Calculated properties

Compound, Case, Functional, Remark, Isotropic ⁶⁹Ga hyperfine coupling [MHz], Principal ⁶⁹Ga hyperfine value (smallest in size) [MHz], Principal ⁶⁹Ga hyperfine value (middle in size) [MHz], Principal ⁶⁹Ga hyperfine value (largest in size) [MHz]
"In-Ga-Zn oxide (amorphous, 1:3:2 metal atomic ratio)", "Ga atom (neighbours O at 1.80, 1.84 and 1.84 Å; nearest metal Ga at 3.01 Å; 1.86 Å from the defect) with the most spin in its sphere at an O vacancy (charge +1; the missing O was bonded to 1 In and 2 Ga; nearest metals Ga at 1.8 Å, Ga at 1.9 Å, In at 2.7 Å, Zn at 3.4 Å and In at 3.5 Å)", HSE06 on r2SCAN geometries, not checked against measurements; a learned potential made the glass; this method's Ga and In couplings were 30 to 70% too small in two measured radicals; the isotropic part lacks core polarization; this form is never the stable one in HSE06, 824, 771, 772, 930
amorphous Ga2O3, "Ga atom (neighbours O at 1.83, 1.86 and 1.91 Å; nearest metal Ga at 3.06 Å; 1.82 Å from the defect) with the most spin in its sphere at an O vacancy (charge +1; the missing O was bonded to 3 Ga; nearest metals Ga at 1.8 Å, Ga at 2.1 Å, Ga at 3.0 Å, Ga at 3.2 Å and Ga at 3.3 Å)", LAK on r2SCAN geometries, not checked against measurements; a learned potential made the glass; the isotropic part lacks core polarization; this form is never the stable one in HSE06, 3475, 3387, 3390, 3648
non-crystalline InGaZnO4 formed by cooling at 3 kelvin per picosecond, "Ga atom (neighbours O at 1.81, 1.83, 1.86 and 1.89 Å; nearest metal Zn at 2.68 Å; 3.72 Å from the defect) at an O vacancy (charge +1; the missing O was bonded to 2 Ga and 1 Zn; nearest metals Ga at 1.8 Å, Zn at 2.0 Å, Ga at 2.6 Å, Ga at 3.0 Å and Zn at 3.5 Å)", LAK on r2SCAN geometries, not checked against measurements; a learned potential made the glass; the isotropic part lacks core polarization; this form is never the stable one in HSE06, 62.9, 60.5, 61.1, 67.2
amorphous In-Ga oxide (In:Ga = 1:2), "Ga atom (neighbours O at 1.79, 1.86, 1.86 and 1.89 Å; nearest metal Ga at 3.10 Å; 3.91 Å from the defect) at an O vacancy (charge +1; the missing O was bonded to 3 Ga; nearest metals Ga at 1.6 Å, Ga at 1.9 Å, Ga at 2.2 Å, In at 3.2 Å and Ga at 3.7 Å)", DFT-r2SCAN, not checked against measurements; a learned potential made the glass; this method's Ga and In couplings were 30 to 70% too small in two measured radicals; the isotropic part lacks core polarization; this form is never the stable one in HSE06, 82.6, 79.5, 79.8, 88.5